Simulation summary

r2SCAN molecular dynamics predicts that the recoil ejection of RuCl from the surface of initially adsorbate-free Ru(0001) slab with Cl added at an areal density of 5.3 nm⁻² (kick along the outward normal to the group fragment of 1 Ru and 1 Cl as a whole with ligands that it shared with its neighbours, which has 9 Ru-Ru and 2 Cl-Ru bonds to the surface and whose Ru lies 1.96 Å below the highest atom, 0.76 nm² cell at 0 K, one trajectory after a recoil of 9.321 eV) has a force pulling the fragment of 1 Ru and 1 Cl back (at 15.41 fs) of 3.38 eV/Å, a force pulling the fragment of 1 Ru and 1 Cl back (at 31.72 fs) of 2.70 eV/Å, a force pulling the fragment of 1 Ru and 1 Cl back (at 49.36 fs) of 2.64 eV/Å, a force pulling the fragment of 1 Ru and 1 Cl back (at 69.58 fs) of 2.45 eV/Å, a force pulling the fragment of 1 Ru and 1 Cl back (at 91.24 fs) of 2.18 eV/Å and a force pulling the fragment of 1 Ru and 1 Cl back (at 118.25 fs) of 1.78 eV/Å.